Computed values

Sr4PtO6 (R-3c), at 300 K / r2SCAN meta-GGA / cutoff frequency for 50% of the phonon heat transport: 62 cm^-1 / cutoff frequency for 90% of the phonon heat transport: 162 cm^-1
CrMgSe2 (P4/mmm), absolute temperature 300 K / r2SCAN meta-GGA / cutoff frequency for 50% of the phonon heat transport: 67 cm^-1 / cutoff frequency for 90% of the phonon heat transport: 131 cm^-1